We ran r²SCAN+D3(BJ) on PtTe2 in Pa-3 and found that its energy difference ΔE with respect to the octahedral 1T phase is 163.3 meV atom⁻¹.